First-principles data

| compound | system | functional | remark | tilt angle of the tails relative to the surface normal [°] |
|---|---|---|---|---|
| hydroxylated α-Al<sub>2</sub>O<sub>3</sub>(1-102) with 4.1 terminal and 4.1 bridging OH per nm² | ordered monolayer of the aminosilane C10H17NSi (O-H* + R-SiMe2(NMe2) → O-SiMe2R* + HNMe2, R = phenyl), molecules packed at 2.05 per nm², 1 to a cell | rev-vdW-DF2 | this kind of calculation missed its lab check; such tilts were far too large | 74 |